DFT results

LaSrBa2S4 (P2/m) / r2SCAN+rVV10 / lightness (L*): 33 / a* (CIELAB colour): -1 / colour coordinate b*: -14 / C* (CIELAB color): 14
ZrAg4Se4 (I-42m) / r2SCAN + SOC / energy separation of the spin-split valence bands: 67 meV / spin-splitting parameter α of the valence band: 0.78 eV Å / SOC-induced conduction-band spin splitting: 0.00 meV